Calculated properties

According to HSE06-D3(BJ) on r²SCAN+rVV10 geometries, a bilayer of BiTeCl (Te-Bi-Cl from the bottom) on BiTeCl (Cl-Bi-Te from the bottom) midway between AcB CaB and AcB AbC stacking (site letters run upward through the stack, cations lowercase and anions uppercase) (remark: not checked against measurements; sensitive to the layer spacing, which this method didn't relax) has an energy relative to AcB CaB stacking of 38.95 meV per unit cell.
According to HSE06-D3(BJ) on r²SCAN+rVV10 geometries, a bilayer of BiTeI (Te-Bi-I from the bottom) on BiTeI (I-Bi-Te from the bottom) in AcB BcA stacking (site letters run upward through the stack, cations lowercase and anions uppercase) (remark: not checked against measurements; sensitive to the layer spacing, which this method didn't relax) has an energy relative to AcB CaB stacking of 206.81 meV per unit cell.